LiMg₃Mn₂Te₆ in P1, no. 1 was studied in r²SCAN, where its crystal density equals 3.92 g/cm³, its decomposition energy ΔE_d (compound minus competing phases) equals 74 meV atom⁻¹ and its cohesive energy equals 3.04 eV/atom.
Within r2SCAN+rVV10, delafossite LuAgO₂ in R3̄m, no. 166 is found to have a crystal density of 8.48 g/cm³, a decomposition energy ΔE_d (compound minus competing phases) of 10 meV atom⁻¹ and a cohesive energy of 5.86 eV/atom.
LiVFeSi in F4̄3m, no. 216 was studied in GGA-PBE, where its crystal density equals 5.30 g/cm³, its decomposition energy ΔE_d (compound minus competing phases) equals -9 meV atom⁻¹ and its cohesive energy equals 4.54 eV/atom.
La₂Au₂ZnSn in Pmc2₁, no. 26 was studied in r²SCAN, where its crystal density equals 9.59 g/cm³, its decomposition energy ΔE_d (compound minus competing phases) equals 13 meV atom⁻¹, its cohesive energy equals 4.07 eV/atom and its N(E_F) equals 0.40 per eV per atom.
Ca6MgPd2 in Immm (no spin) was studied in r²SCAN, where its crystal density equals 2.88 g/cm³, its cohesive energy equals 2.87 eV/atom and its N(E_F) equals 0.672 per eV per atom.
Within r2SCAN+rVV10, BiTe in Fm3̄m, no. 225 is found to have a crystal density of 8.38 g/cm³, a decomposition energy ΔE_d (compound minus competing phases) of 162 meV atom⁻¹ and a N(E_F) of 0.73 per eV per atom. Measurements on BiTe (tsumoite, hexagonal, P-3m1) find a density of 8.16 g/cm³.
Within r²SCAN, Hf₅NiIr₄ in Cmcm, no. 63 is found to have a crystal density of 16.26 g/cm³, a decomposition energy ΔE_d (compound minus competing phases) of 15 meV atom⁻¹, a cohesive energy of 7.42 eV/atom and a N(E_F) of 0.41 per eV per atom.
Nowotny–Juza LiZnAs was studied in GGA-PBE, where its crystal density equals 4.61 g/cm³ and its cohesive energy equals 2.42 eV/atom. When it is measured, the density is 4.58 g/cm³ (zincblende).
Within GGA-PBE, Mg(OH)F in Pnma, no. 62 is found to have a crystal density of 2.65 g/cm³, a decomposition energy ΔE_d (compound minus competing phases) of -14 meV atom⁻¹ and a cohesive energy of 4.42 eV/atom. In the lab, Mg(OH)F (phase not stated) shows a density of 2.743 g/cm³ (X-ray density, X-ray cell volume).
Li₃BN₂ in P3̄m1, no. 164 was studied in r²SCAN, where its crystal density equals 1.38 g/cm³ and its cohesive energy equals 4.22 eV/atom. In the lab, Li3BN2 (α, tetragonal, P42212) shows a density of 1.75 g/cm³ (experimental density).
Mn₅Ti₇O₁₆ in P1̄, no. 2 was studied in r2SCAN+U, where its crystal density equals 4.42 g/cm³ and its decomposition energy ΔE_d (compound minus competing phases) equals 8 meV atom⁻¹.
Within r2SCAN+U, IrVCl6 in R-3 is found to have a crystal density of 4.58 g/cm³.
In₁₇Mo₄S₃₂ in R3m, no. 160 was studied in r²SCAN, where its crystal density equals 4.70 g/cm³, its decomposition energy ΔE_d (compound minus competing phases) equals 33 meV atom⁻¹ and its cohesive energy equals 3.74 eV/atom.
Within PBE+U, Cu₂MnF₆ in P2₁/c, no. 14 is found to have a crystal density of 4.30 g/cm³.
PdAs2O6 in P-31m was studied in r²SCAN, where its crystal density equals 6.15 g/cm³.
TiCuAl in Amm2 was studied in r²SCAN, where its crystal density equals 5.28 g/cm³, its decomposition energy ΔE_d (compound minus competing phases) equals 46 meV atom⁻¹, its cohesive energy equals 4.40 eV/atom and its N(E_F) equals 0.38 per eV per atom.
Within GGA-PBE, SiB₂O₅ in C2, no. 5 is found to have a crystal density of 1.14 g/cm³, a decomposition energy ΔE_d (compound minus competing phases) of 10 meV atom⁻¹ and a cohesive energy of 6.60 eV/atom.
CoNiSiP in P4/nmm was studied in r²SCAN, where its crystal density equals 6.58 g/cm³, its decomposition energy ΔE_d (compound minus competing phases) equals 170 meV atom⁻¹, its cohesive energy equals 4.70 eV/atom and its N(E_F) equals 0.20 per eV per atom.
CeIr5 in F-43m was studied in r²SCAN, where its crystal density equals 18.10 g/cm³, its cohesive energy equals 6.67 eV/atom and its N(E_F) equals 1.458 per eV per atom.
Within r2SCAN+rVV10, Ag₂HgSiTe₄ in Pmn2₁, no. 31 is found to have a crystal density of 6.41 g/cm³, a decomposition energy ΔE_d (compound minus competing phases) of 8 meV atom⁻¹ and a cohesive energy of 2.84 eV/atom.
CrSCl in Pbcm, no. 57 was studied in r2SCAN+rVV10, where its crystal density equals 3.44 g/cm³ and its cohesive energy equals 3.93 eV/atom.
Within r2SCAN+U, CdVF₄ in P2₁/c, no. 14 is found to have a crystal density of 5.29 g/cm³ and a decomposition energy ΔE_d (compound minus competing phases) of 26 meV atom⁻¹.
LiNi₂Ga in Fm3̄m, no. 225 was studied in GGA-PBE, where its crystal density equals 6.96 g/cm³, its decomposition energy ΔE_d (compound minus competing phases) equals -43 meV atom⁻¹, its cohesive energy equals 3.77 eV/atom and its N(E_F) equals 0.70 per eV per atom.
RbNdZnTe3 in Cmcm was studied in GGA-PBE, where its crystal density equals 5.01 g/cm³ and its decomposition energy ΔE_d (compound minus competing phases) equals 5 meV atom⁻¹.